{"compound": "c-BN (001)–ErH₂ interface", "method": "r2SCAN with HSE06 band edges", "remark": "this method failed its lab check; 4f levels left out", "electron Schottky barrier [eV]": 1.78, "hole Schottky barrier [eV]": 4.00}
{"compound": "Cmcm CaAg(001) on F-43m AlAs(110)", "method": "r2SCAN+rVV10 with HSE06 band edges", "remark": "this method failed a lab check: a barrier's change between two metals on one substrate", "electron Schottky barrier [eV]": 0.90, "hole Schottky barrier [eV]": 1.08}